First-principles data

binary-encounter-Bethe (BEB) theory on G0W0 levels//ωB97X-D3(BJ) run on gaseous Mg(vinyl)Cl, name: chloro(vinyl)magnesium (remark: not checked against measurements) finished: ionization rate constant Kiz for Maxwellian electrons at Te = 2 eV = 3.7e-16 m³/s, ionization rate constant Kiz for Maxwellian electrons at Te = 3 eV = 3e-15 m³/s, ionization rate constant Kiz for Maxwellian electrons at Te = 5 eV = 1.9e-14 m³/s, ionization rate constant Kiz for Maxwellian electrons at Te = 10 eV = 9.2e-14 m³/s
binary-encounter-Bethe (BEB) theory on G0W0 levels//ωB97X-D3(BJ) run on gaseous BCl2(OH2), name: aquadichloroboron (remark: not checked against measurements) finished: ionization rate constant Kiz for Maxwellian electrons at Te = 2 eV = 5e-16 m³/s, ionization rate constant Kiz for Maxwellian electrons at Te = 3 eV = 3.2e-15 m³/s, ionization rate constant Kiz for Maxwellian electrons at Te = 5 eV = 1.8e-14 m³/s, ionization rate constant Kiz for Maxwellian electrons at Te = 10 eV = 8.7e-14 m³/s
binary-encounter-Bethe (BEB) theory on G0W0 levels//ωB97X-D3(BJ) run on gaseous SnMe3(NCO), name: (isocyanato)trimethyltin (remark: not checked against measurements) finished: ionization rate constant Kiz for Maxwellian electrons at Te = 2 eV = 3.3e-16 m³/s, ionization rate constant Kiz for Maxwellian electrons at Te = 3 eV = 3e-15 m³/s, ionization rate constant Kiz for Maxwellian electrons at Te = 5 eV = 2.1e-14 m³/s, ionization rate constant Kiz for Maxwellian electrons at Te = 10 eV = 1.2e-13 m³/s
binary-encounter-Bethe (BEB) theory on G0W0 levels//ωB97X-D3(BJ) run on gaseous Sc(NHMe)3, name: tris(methylamido)scandium (remark: not checked against measurements) finished: ionization rate constant Kiz for Maxwellian electrons at Te = 2 eV = 1.1e-15 m³/s, ionization rate constant Kiz for Maxwellian electrons at Te = 3 eV = 6.7e-15 m³/s, ionization rate constant Kiz for Maxwellian electrons at Te = 5 eV = 3.6e-14 m³/s, ionization rate constant Kiz for Maxwellian electrons at Te = 10 eV = 1.7e-13 m³/s
binary-encounter-Bethe (BEB) theory on G0W0 levels//ωB97X-D3(BJ) run on gaseous ZrCl4(CO), name: carbonyltetrachlorozirconium (remark: not checked against measurements) finished: ionization rate constant Kiz for Maxwellian electrons at Te = 2 eV = 3.1e-16 m³/s, ionization rate constant Kiz for Maxwellian electrons at Te = 3 eV = 3.3e-15 m³/s, ionization rate constant Kiz for Maxwellian electrons at Te = 5 eV = 2.5e-14 m³/s, ionization rate constant Kiz for Maxwellian electrons at Te = 10 eV = 1.4e-13 m³/s
binary-encounter-Bethe (BEB) theory on G0W0 levels//ωB97X-D3(BJ) run on gaseous SnH2(py), name: dihydrido(pyridine)tin (remark: not checked against measurements) finished: ionization rate constant Kiz for Maxwellian electrons at Te = 2 eV = 1.6e-15 m³/s, ionization rate constant Kiz for Maxwellian electrons at Te = 3 eV = 8.4e-15 m³/s, ionization rate constant Kiz for Maxwellian electrons at Te = 5 eV = 3.9e-14 m³/s, ionization rate constant Kiz for Maxwellian electrons at Te = 10 eV = 1.6e-13 m³/s
binary-encounter-Bethe (BEB) theory on G0W0 levels//ωB97X-D3(BJ) run on gaseous Sn(GeH3)Cl3, name: trichloro(germyl)tin (remark: not checked against measurements) finished: ionization rate constant Kiz for Maxwellian electrons at Te = 2 eV = 3.7e-16 m³/s, ionization rate constant Kiz for Maxwellian electrons at Te = 3 eV = 3.6e-15 m³/s, ionization rate constant Kiz for Maxwellian electrons at Te = 5 eV = 2.6e-14 m³/s, ionization rate constant Kiz for Maxwellian electrons at Te = 10 eV = 1.4e-13 m³/s
binary-encounter-Bethe (BEB) theory on Hartree-Fock orbitals with an ωB97M-V threshold run on gaseous V(SiH3)Cl3, name: trichloro(silyl)vanadium (remark: not checked against measurements) finished: ionization rate constant Kiz for Maxwellian electrons at Te = 2 eV = 2.2e-16 m³/s, ionization rate constant Kiz for Maxwellian electrons at Te = 3 eV = 2.3e-15 m³/s
binary-encounter-Bethe (BEB) theory on G0W0 levels//ωB97X-D3(BJ) run on gaseous TeCl(SMe), name: chloro(methanethiolato)tellurium (remark: not checked against measurements) finished: ionization rate constant Kiz for Maxwellian electrons at Te = 2 eV = 8.2e-16 m³/s, ionization rate constant Kiz for Maxwellian electrons at Te = 3 eV = 5.5e-15 m³/s, ionization rate constant Kiz for Maxwellian electrons at Te = 5 eV = 3e-14 m³/s, ionization rate constant Kiz for Maxwellian electrons at Te = 10 eV = 1.3e-13 m³/s
binary-encounter-Bethe (BEB) theory on G0W0 levels//ωB97X-D3(BJ) run on gaseous RuH(PF3)4, name: hydridotetrakis(trifluorophosphine)ruthenium (remark: not checked against measurements) finished: ionization rate constant Kiz for Maxwellian electrons at Te = 2 eV = 4.2e-16 m³/s, ionization rate constant Kiz for Maxwellian electrons at Te = 3 eV = 3.3e-15 m³/s, ionization rate constant Kiz for Maxwellian electrons at Te = 5 eV = 2.4e-14 m³/s, ionization rate constant Kiz for Maxwellian electrons at Te = 10 eV = 1.5e-13 m³/s
binary-encounter-Bethe (BEB) theory on G0W0 levels//ωB97X-D3(BJ) run on gaseous HCl, name: hydrogen chloride (remark: not checked against measurements) finished: ionization rate constant Kiz for Maxwellian electrons at Te = 2 eV = 4.9e-17 m³/s, ionization rate constant Kiz for Maxwellian electrons at Te = 3 eV = 5.6e-16 m³/s, ionization rate constant Kiz for Maxwellian electrons at Te = 5 eV = 4.4e-15 m³/s, ionization rate constant Kiz for Maxwellian electrons at Te = 10 eV = 2.6e-14 m³/s
binary-encounter-Bethe (BEB) theory on G0W0 levels//ωB97X-D3(BJ) run on gaseous Zr(NH2), name: amidozirconium (remark: not checked against measurements; a ground state's spin is unsure) finished: ionization rate constant Kiz for Maxwellian electrons at Te = 2 eV = 3.4e-15 m³/s, ionization rate constant Kiz for Maxwellian electrons at Te = 3 eV = 1.3e-14 m³/s, ionization rate constant Kiz for Maxwellian electrons at Te = 5 eV = 4.3e-14 m³/s, ionization rate constant Kiz for Maxwellian electrons at Te = 10 eV = 1.3e-13 m³/s
binary-encounter-Bethe (BEB) theory on G0W0 levels//ωB97X-D3(BJ) run on gaseous Si(OH)2(OMe), name: dihydroxo(methoxo)silicon (remark: not checked against measurements) finished: ionization rate constant Kiz for Maxwellian electrons at Te = 2 eV = 2.8e-16 m³/s, ionization rate constant Kiz for Maxwellian electrons at Te = 3 eV = 2.1e-15 m³/s, ionization rate constant Kiz for Maxwellian electrons at Te = 5 eV = 1.3e-14 m³/s, ionization rate constant Kiz for Maxwellian electrons at Te = 10 eV = 7.3e-14 m³/s
binary-encounter-Bethe (BEB) theory on G0W0 levels//ωB97X-D3(BJ) run on gaseous GaMe2(NCO), name: (isocyanato)dimethylgallium (remark: not checked against measurements) finished: ionization rate constant Kiz for Maxwellian electrons at Te = 2 eV = 2.3e-16 m³/s, ionization rate constant Kiz for Maxwellian electrons at Te = 3 eV = 2.1e-15 m³/s, ionization rate constant Kiz for Maxwellian electrons at Te = 5 eV = 1.5e-14 m³/s, ionization rate constant Kiz for Maxwellian electrons at Te = 10 eV = 8.8e-14 m³/s
binary-encounter-Bethe (BEB) theory on G0W0 levels//ωB97X-D3(BJ) run on gaseous TiCl2(NH2)2, name: diamidodichlorotitanium (remark: not checked against measurements) finished: ionization rate constant Kiz for Maxwellian electrons at Te = 2 eV = 3.7e-16 m³/s, ionization rate constant Kiz for Maxwellian electrons at Te = 3 eV = 3.4e-15 m³/s, ionization rate constant Kiz for Maxwellian electrons at Te = 5 eV = 2.3e-14 m³/s, ionization rate constant Kiz for Maxwellian electrons at Te = 10 eV = 1.2e-13 m³/s
binary-encounter-Bethe (BEB) theory on Hartree-Fock orbitals with an ωB97M-V threshold run on gaseous ScH(tBu)2, name: bis(tert-butyl)hydridoscandium (remark: not checked against measurements) finished: ionization rate constant Kiz for Maxwellian electrons at Te = 2 eV = 1.2e-15 m³/s, ionization rate constant Kiz for Maxwellian electrons at Te = 3 eV = 7.1e-15 m³/s, ionization rate constant Kiz for Maxwellian electrons at Te = 5 eV = 3.9e-14 m³/s, ionization rate constant Kiz for Maxwellian electrons at Te = 10 eV = 1.9e-13 m³/s